Ag2 Sn1 Te4 Zn1 (I-4, #82), neutral vacancy on the silver sublattice (V(Ag)) / r2SCAN+rVV10 / total magnetic moment change ΔM upon vacancy formation: 0.00 Bohr magnetons
Mn6Ni16Si7 (Fm-3m) / r2SCAN / bulk modulus B_0: 180 GPa
beta-silver metavanadate (Cm, #8) / an optimally tuned hybrid (PBE-based, with a spin-orbit correction) / min. direct gap minus E_g (optimally tuned hybrid DFT): 0.02 eV
manganese orthogermanate (Mn2GeO4) (Pnma, #62) / r2SCAN+U / E_form: -2.01 eV atom⁻¹
Ca7 Mg1 Mo8 O32 (I-4, #82) / r2SCANh / crystallographic density D_x: 4.34 g cm⁻³ / formation energy with respect to competing phases: 16 meV atom⁻¹
Ag2 Ba1 (P6/mmm, #191) / r2SCAN / elastic shear modulus: 16 GPa / elastic modulus: 43 GPa
F9 Ni1 Pd2 (P321, #150) / r2SCAN / contribution of {0001} to the surface area of the equilibrium crystal shape (ECS): 0.0 %
Cu1 S2 Sc4 (Cmcm, #63) / r2SCAN / E_form: -1.29 eV atom⁻¹
orthorhombic antimony selenide (Pnma, #62) / an optimally tuned hybrid with spin-orbit coupling / calculated band-gap energy: 1.26 eV; vs experimental value: band gap = 1.2 eV (orthorhombic, 0 K, approximate)
C4 Ru1 Sc3 (Immm, #71) / r2SCAN, for its lowest face / specific surface energy: 1.69 J/m^2 / electron work function: 3.49 eV
Na15Ba12PdAs16 (Cm) / r2SCAN+rVV10 / cell volume per atom: 27.3 Å3/atom
hexagonal niobium diboride / r2SCAN / crystallographic density D_x: 6.87 g cm⁻³ / formation energy with respect to competing phases: 2 meV atom⁻¹ / cohesive energy per atom: 7.03 eV atom⁻¹ / DOS at E_F: 0.33 per eV per atom; vs experimental value: density = 6.97 g/cm³ (hexagonal), cohesive energy = 480.3 kcal/mol, or 6.943 eV per atom (derived from the formation enthalpy)